Computed values

P4/mbm V3B2(100) on C2/m Ga2O3(100) was studied in r2SCAN+rVV10 with HSE06 band edges (remark: this method failed a lab check: a barrier's change between two metals on one substrate), where its electron barrier equals -0.0267 eV and its hole barrier equals 4.19 eV.
Within r2SCAN+rVV10, Nb$_{3}$Ge(111) on top of Na$_{2}$S(111) is found to have a shortest distance across of 2.66 Å and an interface dipole of 2.49 eV.
Within r2SCAN+rVV10, tetragonal GeO$_{2}$(110) on top of InAs(110) is found to have a work of separation of 1.11 J/m², a shortest distance across of 2.16 Å and an interface dipole of 1.48 eV.
a SnS$_{2}$/PtO$_{2}$ heterobilayer was studied in r2SCAN+rVV10 with HSE06 band edges, where its electron barrier from the lower sheet into the upper equals -0.163 eV.
Cu(111) on top of CuGaO$_{2}$(01$\bar{1}$2) was studied in r2SCAN+rVV10 (remark: this method failed a lab check: work of separation), where its work of separation equals 1.26 J/m².
Within r2SCAN+rVV10 with HSE06 band edges, CaHCl(001) on top of Cu$_{2}$ZnGeSe$_{4}$(001) is found to have a valence offset (film less substrate) of -2.10 eV and a conduction offset (film less substrate) of 2.03 eV.
P63/mmc Mg(0001) on Pm-3n Nb3Pt(111) was studied in r2SCAN+rVV10, where its work of separation equals 2.63 J/m², its shortest distance across equals 2.52 Å and its contact potential equals -0.113 eV.
Within r2SCAN with HSE06 band edges, Ga$_{2}$AsSb(001) with a MoSi$_{2}$ overlayer (remark: this method failed a lab check: a barrier's change between two contacts on one III–V crystal; this method failed a lab check: a barrier's change between two nitrides or other such compounds on Si or Ge) is found to have an electron barrier of 0.217 eV and a hole barrier of 0.194 eV.
Au(100) on SrH$_{2}$(011), fit 3 was studied in r2SCAN+rVV10 with HSE06 band edges (remark: this method failed a lab check: a barrier's change between two metals on one substrate), where its electron barrier equals 1.59 eV and its hole barrier equals 2.62 eV.
Within r2SCAN+rVV10 with HSE06 band edges, Si(110) on top of RbSmO$_{2}$(10$\bar{1}$4) (remark: 4f levels left out) is found to have a valence offset (film less substrate) of 2.69 eV and a conduction offset (film less substrate) of -1.08 eV.
Within r2SCAN+rVV10, cubic LaAlO$_{3}$(110) on top of CuInS$_{2}$(110) is found to have a work of separation of 1.36 J/m², a shortest distance across of 2.24 Å and an interface dipole of -0.998 eV.
Within r2SCAN+rVV10 with HSE06 band edges, Mo(111) on Ba$_{4}$Sb$_{2}$O(001) (remark: this method failed a lab check: a barrier's change between two metals on one substrate) is found to have an electron barrier of 0.0155 eV and a hole barrier of 0.940 eV.